Sn-doped BaTiO3 perovskite (7 Sn replacing Ti per 8 f.u.), one quasi-random cell, stress-free, space group Pm-3m, pseudocubic axes a ≤ b ≤ c; DFT (LDA) (remark: the same calculation in r2SCAN+rVV10 missed its lab check); soft-mode frequency along a 128 cm-1; soft-mode frequency along b 128 cm-1; soft-mode frequency along c 128 cm-1; soft-mode share of the ionic permittivity along a 0.16; soft-mode share of the ionic permittivity along b 0.16; soft-mode share of the ionic permittivity along c 0.16
polar orthorhombic (Pca21) HfO2 with Nb on 6.25% of the cation sites and N on 3.12% of the anion sites, stress-free, one quasi-random Hf30Nb2O62N2 cell, single domain, axis 1 the long one and 3 along the polarization as counted from fluorite; DFT-HSE06 (remark: not checked against measurements); elastic constant C11 361 GPa; elastic constant C22 420 GPa; elastic constant C33 419 GPa; elastic constant C23 133 GPa; elastic constant C13 100 GPa; elastic constant C12 132 GPa
N2(ads) → 2 N(ads) on Co(0001); harmonic transition-state theory on rev-vdW-DF2 (remark: this method missed its lab check on barriers); log10 of the forward rate constant in s⁻¹ (200 °C) -4.6; log10 of the forward rate constant in s⁻¹ (300 °C) -1.7; log10 of the forward rate constant in s⁻¹ (400 °C) 0.3; log10 of the backward rate constant in s⁻¹ (300 °C, per site at unit coverages) -5.5; log10 of the reaction probability per collision from the gas (300 °C) -12.3
2H-tungsten(IV) selenide, B_Se center; r2SCAN+rVV10 with HSE06 band edges; transition level above valence band (0/-1) 0.30 eV; transition level below conduction band (0/-1) 1.20 eV
hydrogen-covered silicon (001)-2×1 surface containing nonrebonded SB steps, reaction SiHCl(g) + H* → SiH2Cl* (insertion in a surface bond) at a surface Si atom at a step's edge, 4.73 nm² cell; transition-state theory on ωB97M-V//r2SCAN+rVV10 with a CCSD(T) cluster correction (remark: not checked against measurements); log10 of the rate of crossing the barrier in s⁻¹ (from the gas at 1 Torr, per free site, 400 °C) 3.4; log10 of the rate of crossing the barrier in s⁻¹ (from the gas at 1 Torr, per free site, 600 °C) 2.9; log10 of the rate of crossing the barrier in s⁻¹ (from the gas at 1 Torr, per free site, 800 °C) 2.7; log10 of the rate of crossing the barrier in s⁻¹ (from the gas at 1 Torr, per free site, 1000 °C) 2.6; log10 of the rate constant of crossing the barrier in s⁻¹ (from the adsorbed state, 400 °C) 10.9; log10 of the rate constant of crossing the barrier in s⁻¹ (from the adsorbed state, 600 °C) 11.3
tetragonal (P42/nmc) HfO2 with V on 12.5% of the cation sites and N on 6.25% of the anion sites, stress-free, one quasi-random Hf28V4O60N4 cell; r2SCAN+rVV10 (remark: the tetragonal cell is distorted, and is tetragonal only on average); volume per cation site 33.04 Å³
methylated silica glass (SiCOH) with equal numbers of methyl groups and Si atoms (simulation cell Si22C22O33H66), reaction Si-O + H2 → Si-H + H-O of one molecule with one Si-O bond, at one 1.64 Å bond picked for a low transition state, with the attacked Si bonded to 2 O and 2 C, and the leaving O to 2 Si at an angle of 137° to the bond; transition-state theory on r2SCAN+rVV10 (remark: not checked against measurements; the glass is a bond-switching model; may be several orders of magnitude too high; no tunnelling or back reaction); log10 of the rate constant in s⁻¹ (once the molecule is beside the bond, 25 °C) -30.9; log10 of the rate per bond in s⁻¹ (in equilibrium with the gas at 1 bar, 25 °C) -36.1
5-coordinated surface site of GaF3 (01-12), reaction Ga(CH3)* + 2 F* → Ga vacancy + GaF2(CH3)(g) at a top Ga atom (originally bonded to 5 F), 2.01 nm² cell; r2SCAN+rVV10 (remark: not checked against measurements; a state may be metastable); desorption energy of the etch product 3.73 eV
the gas-phase dissociative electron attachment e⁻ + HfCpBr → HfBr⁻ + Cp; PBE0-D3(BJ)//ωB97X-D3(BJ) (remark: not checked against measurements; a ground state's spin is unsure); thermochemical threshold energy at 0 K 4.04 eV
the gas-phase ion-pair formation e⁻ + C2F → CF⁺ + C⁻ + e⁻, parent molecule: fluoroethynyl radical; B2GP-PLYP-D3(BJ)//ωB97X-D3(BJ) (remark: not checked against measurements); thermochemical threshold energy at 0 K 13.18 eV
Ag_2 supported on single-layer h-BN, lowest form found, unreacted with the surface; HSE06+D3(BJ)//r2SCAN+rVV10 (remark: the same calculation in r2SCAN+rVV10 missed its lab check); binding energy per atom against isolated adatoms (positive if bound) 0.81 eV; energy to detach one atom as an isolated adatom 1.62 eV; binding energy per atom against free atoms (positive if bound) 1.04 eV
2H-phase MoS2 (P63/mmc) with 6.25% substitution of As for S (dopant density 2.3×10²¹ cm⁻³), bulk layered crystal, periodic array of neutral dopants, at the undoped r2SCAN+rVV10 lattice, no spin-orbit coupling; r2SCAN on r2SCAN+rVV10 geometries (remark: not checked against measurements); number of free holes per dopant 1
Lu2Au (Pnma), r2SCAN structure, axes b < a < c; LAK + Boltzmann transport with a constant mean free path (remark: not checked against measurements); transverse orbital magnetoresistance Δρ/ρ (averaged over three axes, with field times mean free path at 100 T nm) 3.3 %; transverse orbital magnetoresistance Δρ/ρ (averaged over three axes, with field times mean free path at 1000 T nm) 73 %; longitudinal orbital magnetoresistance Δρ/ρ (averaged over three axes, with field times mean free path at 100 T nm) 1.6 %; longitudinal orbital magnetoresistance Δρ/ρ (averaged over three axes, with field times mean free path at 1000 T nm) 26 %
the reaction Mo((CH3)3CN)2(N(CH3)2)2(g) + 2 BH3(g) → Mo(s) + 2 BH2N(CH3)2(g) + 3 C2H4(g) + 2 HCN(g) + 3 H2(g); optB88-vdW//rev-vdW-DF2 (remark: this method missed its lab check, putting depositions too far uphill); electronic reaction energy 3.42 eV; reaction free energy with each gas at 1 bar (200 °C) -2.13 eV; reaction free energy with each gas at 1 bar (300 °C) -3.13 eV; reaction free energy with each gas at 1 bar (400 °C) -4.13 eV
first intermediate in the aqueous cleavage of the Si-N bond of Si(NH2)(OH)2-NH2 (a cluster model of silicon nitride) by HF with H3O⁺, 3 further explicit waters, etchant at 1 mol/L, its parts already together, associative path; at this point: adduct; B3LYP-D4/C-PCM; Si-N distance (bond to the leaving group) 1.943 Å
amorphous Ga-Zn oxide (Ga:Zn = 1:1), Zn atom (neighbours O at 1.92, 1.94 and 2.14 Å; H at 1.68 Å; nearest metal Zn at 3.05 Å; 1.68 Å from the defect) at an O vacancy holding one H (charge +1; as H on metal; the missing O was bonded to 2 Ga and 2 Zn; nearest metals Zn at 1.8 Å, Zn at 2.0 Å, Ga at 2.5 Å, Zn at 3.0 Å and Ga at 3.0 Å); HSE06 on r2SCAN geometries (remark: such values missed their lab check; a learned potential made the glass); quadrupole coupling C_Q of ⁶⁷Zn 17.3 MHz; field-gradient asymmetry η 0.54